Computed values

crystal & symmetry & theory & calculated band-gap energy [eV] \\
\hline
MgNi3Sn2 & P6/mmm & HSE & 0.00 \\
In$_8$SbAs$_7$ & #216 & GW (G₀W₀@HSE06) & 0.30 \\
Zn$_2$BaRb$_2$O$_4$ & #12 & HSE & 3.27 \\
ZnBeSe2 & P-4m2 & HSE & 3.51 \\
In$_2$Na$_2$TeS$_6$ & #12 & HSE & 2.16 \\
K2Hf3OF12 & R-3m & r²SCAN & 7.13 \\
Mn$_2$Ba$_2$CsF$_{11}$ & #139 & r2SCAN+U & 1.88 \\
HfK$_2$Br$_6$ & #225 & HSE & 4.21 \\
Y4SiSe2S & P2/m & HSE & 0.00 \\
VScY$_2$O$_6$ & #146 & HSE & 3.09 \\
IrCoAsO$_6$ & #163 & r2SCAN+U & 0.00 \\
Ag$_3$At$_2$Cl & #44 & HSE & 1.21 \\